First-principles data

PET-OMat-S (machine-learned potential) run on tetragonal Al4Mn3 [I4/mmm] finished: second-order elastic constant C44 = 152.7 GPa, Poisson's ratio νH in the Hill approximation = 0.261